First-principles data

compound  symmetry  case  theory  remark  result
hexagonal ditantalum nitride  P-31m  +0.75% biaxial strain parallel to (0001)  DFT (LDA)  -  mean atomic volume 13.0 Å³ per atom
Ti2FeF9  P-3m1  -  DFT-PBEsol  -  mean atomic volume 14.7 Å³ per atom
chlorogermane  Cmc2_1  +1% biaxial strain parallel to (001)  DFT (LDA)  -  effective mass of electrons 0.56 m₀
TiFe2Sn  P4/mmm  -  DFT (r2SCAN)  -  C44 131.2 GPa; Poisson's ratio (Voigt–Reuss–Hill average) 0.238; longitudinal wave speed cL in a polycrystal 6.554 km/s; aggregate shear-wave velocity VS 3.845 km/s; Debye temperature from elastic wave velocities 532.5 K
CaLiSeF  P4/nmm  -  DD-PBE0  -  calculated bandgap energy 4.58 eV
La3Sn4Ge2  C2/m  -  MACE-MPA-0 (machine-learned potential)  without LO-TO splitting  highest phonon wavenumber at q = 0 (without LO–TO splitting) 146 1/cm
GdNiP2  P4/nmm  -  PET-OMat-S (machine-learned potential)  -  lowest zone-centre optic mode frequency (negative when imaginary) -169.2 1/cm
anhydrous copper nitroprusside (FeCuC5N6O)  -  +0.8% biaxial strain parallel to (110)  hybrid DFT (HSE06)  -  mean atomic volume 20.1 Å³ per atom